crystal & space group & system & functional & remark & κ$_{lat}$(200 K) [W/(m K)] & κ$_{lat}$(400 K) [W/(m K)] & κ$_{lat}$(600 K) [W/(m K)] \\
\hline
InP & - & $\mathrm{Nb_{In}}$, neutral, 2 unpaired electrons, 1e20 defects/cm³ & r2SCAN + T-matrix and Boltzmann transport & this method missed its lab check; leaves out scattering by the defect's spin or reorientation & 57.9 & 29.9 & 19.0 \\
sapphire (Al$_2$O$_3$) & - & $\mathrm{Na_{i}}$, charge +1, no free-carrier scattering, 1e20 defects/cm³, averaged over directions & PBEsol (partly with r2SCAN force constants) + T-matrix and Boltzmann transport & the same calculation in r2SCAN missed its lab check on dopants that give free carriers; the defect's scattering is probably a little low & 56.4 & 22.5 & 14.8 \\
Si & - & $\mathrm{O_{Si}}$, charge -1, 1 unpaired electron, O relaxed off the site, like an interstitial beside a vacancy, no free-carrier scattering, 1e20 defects/cm³ & HSE06 (partly with r2SCAN force constants) + T-matrix and Boltzmann transport & the same calculation in r2SCAN missed its lab check on dopants that give free carriers; leaves out scattering by the defect's spin or reorientation; from a small supercell, whose images affect the defect strongly & 94.1 & 53.2 & 38.8 \\
OZn & - & $\mathrm{H_{i}}$, charge +1, no free-carrier scattering, 1e20 defects/cm³, averaged over directions & HSE06 (partly with r2SCAN force constants) + T-matrix and Boltzmann transport & the same calculation in r2SCAN missed its lab check on dopants that give free carriers; the defect's scattering is probably a little low; rough, as an atom is too loosely held to be harmonic & 45.8 & 23.9 & 16.1 \\
ZnInGaO4 & R3m & Se on O's site, ordered model, (1 Ga + 3 Zn)-coordinated O site, neutral, 1e20 defects/cm³, averaged over directions & HSE06 (partly with r2SCAN force constants) + T-matrix and Boltzmann transport & the same calculation in r2SCAN missed its lab check; the real, disordered material conducts heat much less well & 31.2 & 14.4 & 9.52 \\
AlN & - & $\mathrm{Au_{Al}}$, charge -2, no free-carrier scattering, 1e20 defects/cm³, averaged over directions & r2SCAN + T-matrix and Boltzmann transport & this method missed its lab check on dopants that give free carriers; the defect's scattering is probably a little low; may not be converged in the phonon mesh; rough, as an atom is too loosely held to be harmonic & 154 & 102 & 75.5 \\
AlSb & F-43m & interstitial H, charge -1, no free-carrier scattering, 1e20 defects/cm³ & PBEsol (partly with r2SCAN force constants) + T-matrix and Boltzmann transport & the same calculation in r2SCAN missed its lab check on dopants that give free carriers; the defect's scattering is probably a little low & 33.3 & 18.1 & 12.3 \\
cubic diamond (C) & - & $\mathrm{Rh_{C}}$, charge +1, no free-carrier scattering, 1e20 defects/cm³ & PBEsol (partly with r2SCAN force constants) + T-matrix and Boltzmann transport & the same calculation in r2SCAN missed its lab check on dopants that give free carriers; from a small supercell, whose images affect the defect strongly & 740 & 508 & 441 \\
3C-SiC & F-43m & interstitial H, charge +1, no free-carrier scattering, 1e20 defects/cm³ & r2SCAN + T-matrix and Boltzmann transport & this method missed its lab check on dopants that give free carriers; the defect's scattering is probably a little low; rough, as an atom is too loosely held to be harmonic; its structure depends on the supercell's size & 266 & 172 & 124 \\
zinc blende BN & - & N vacancy, charge +3, no free-carrier scattering, 1e20 defects/cm³ & r2SCAN + T-matrix and Boltzmann transport & this method missed its lab check on dopants that give free carriers; the defect's scattering is probably a little low; a lower structure may have been missed; this charge state may not be the stable one & 620 & 259 & 205 \\
c-In$_2$O$_3$ & - & $\mathrm{C_{In}}$, C2-symmetric In site, charge +1, C relaxed off the site, like an interstitial beside a vacancy, no free-carrier scattering, 1e20 defects/cm³ & PBEsol (partly with r2SCAN force constants) + T-matrix and Boltzmann transport & the same calculation in r2SCAN missed its lab check on dopants that give free carriers; the defect's scattering is probably a little low; rough, as an atom is too loosely held to be harmonic & 12.1 & 6.74 & 4.92 \\
Ge & - & $\mathrm{Bi_{Ge}}$, charge +1, no free-carrier scattering, 1e20 defects/cm³ & r2SCAN + T-matrix and Boltzmann transport & this method missed its lab check on dopants that give free carriers & 50.4 & 28.6 & 20.1 \\
GaP & - & $\mathrm{F_{P}}$, charge +2, F relaxed off the site, no free-carrier scattering, 1e20 defects/cm³ & PBEsol (partly with r2SCAN force constants) + T-matrix and Boltzmann transport & the same calculation in r2SCAN missed its lab check on dopants that give free carriers; the defect's scattering is probably a little low & 35.7 & 21.0 & 15.4 \\
MgO & Fm-3m & Al on Mg's site, charge +1, no free-carrier scattering, 1e20 defects/cm³ & PBEsol (partly with r2SCAN force constants) + T-matrix and Boltzmann transport & the same calculation in r2SCAN missed its lab check on dopants that give free carriers; the defect's scattering is probably a little low & 77.8 & 36.4 & 23.0 \\
AlAs & - & $\mathrm{S_{As}}$, charge +1, no free-carrier scattering, 1e20 defects/cm³ & r2SCAN + T-matrix and Boltzmann transport & this method missed its lab check on dopants that give free carriers; the defect's scattering is probably a little low & 90.0 & 47.0 & 31.2 \\
zinc blende GeSi & - & $\mathrm{Ta_{Si}}$, ordered model, charge +1, Ta relaxed off the site, like an interstitial beside a vacancy, no free-carrier scattering, 1e20 defects/cm³ & PBEsol (partly with r2SCAN force constants) + T-matrix and Boltzmann transport & the same calculation in r2SCAN missed its lab check on dopants that give free carriers; from a small supercell, whose images affect the defect strongly; the real, disordered material conducts heat much less well; the force constants are rough & 33.8 & 20.0 & 15.4 \\
wurtzite BeO & - & $\mathrm{Li_{i}}$, charge +1, no free-carrier scattering, 1e20 defects/cm³, averaged over directions & PBEsol (partly with r2SCAN force constants) + T-matrix and Boltzmann transport & the same calculation in r2SCAN missed its lab check on dopants that give free carriers; the defect's scattering is probably a little low & 465 & 180 & 116 \\
beta-N$_4$Si$_3$ & - & $\mathrm{Mg_{i}}$, charge +2, no free-carrier scattering, 1e20 defects/cm³, averaged over directions & HSE06 (partly with r2SCAN force constants) + T-matrix and Boltzmann transport & the same calculation in r2SCAN missed its lab check on dopants that give free carriers; the defect's scattering is probably a little low; this method makes the pure crystal's conductivity far too high; rough, as an atom is too loosely held to be harmonic & 222 & 106 & 68.7 \\
GaN & - & $\mathrm{Nb_{Ga}}$, charge +2, no free-carrier scattering, 1e20 defects/cm³, averaged over directions & r2SCAN + T-matrix and Boltzmann transport & this method missed its lab check on dopants that give free carriers; the defect's scattering is probably a little low & 237 & 117 & 80.1 \\
tetragonal GeO$_2$ & - & $\mathrm{Hf_{Ge}}$, neutral, 1e20 defects/cm³, averaged over directions & r2SCAN + T-matrix and Boltzmann transport & this method missed its lab check & 55.9 & 28.4 & 19.2 \\
cubic BAs & F-43m & In on B's site, neutral, 1e20 defects/cm³ & r2SCAN + T-matrix and Boltzmann transport & this method missed its lab check & 168 & 114 & 92.2 \\
alpha-Ga2O3 & R-3c & Al on Ga's site, neutral, 1e20 defects/cm³, averaged over directions & HSE06 (partly with r2SCAN force constants) + T-matrix and Boltzmann transport & the same calculation in r2SCAN missed its lab check & 24.0 & 10.4 & 6.82 \\
AsGa & - & $\mathrm{P_{Ga}}$, neutral, 1e20 defects/cm³ & PBEsol (partly with r2SCAN force constants) + T-matrix and Boltzmann transport & the same calculation in r2SCAN missed its lab check; from a small supercell, whose images affect the defect strongly; the force constants are rough & 20.3 & 12.2 & 8.76 \\